DFT results

K2CdCl4 (space group C2/m), (100) surface, 17.2 Å film by HSE06 → calculated smallest direct gap 5.258 eV
BaIrIn2 (space group R3m), (11-20) surface, 9.3 Å film by HSE06 → calculated band gap 0.00 eV
Nb3Bi (space group Pm-3n), cadmium-on-bismuth substitution, on 1 of 8 sublattice sites by PBEsol → density of states within about 0.4 eV of the Fermi level 0.963 states/eV per atom
orthorhombic Cu2MnGeS4, neutral copper-on-germanium antisite defect, calculated in a cell of 32 atoms by HSE06 → calculated widest gap near the Fermi level 1.069 eV, calculated gap between filled and empty levels 0.000 eV, net spin moment of the cell 17 μB, largest spin moment on one atom 4.404 μB [expt.: undoped Cu2MnGeS4 (Pmn21): band gap = 1.9 eV]
Sc2S2Se (space group Immm), P substituting for Se, 1 in 7 by TASK → net spin moment of the cell 1 μB
PdNiSb (space group F-43m), germanium-on-antimony substitution, on 1 of 8 sublattice sites by PBEsol+DMFT → largest lasting moment of a d shell in the paramagnet 0.084 μB, largest instantaneous moment of a d shell 0.978 μB
SnTaNbO6 (space group Cm) by HSE06 → calculated widest gap near the Fermi level 3.325 eV, calculated gap between filled and empty levels 3.325 eV
akimotoite (MgSiO3) (space group R-3), arsenic-on-silicon substitution, on 1 of 8 sublattice sites by PBEsol → net spin moment of the cell 1 μB, largest spin moment on one atom 0.228 μB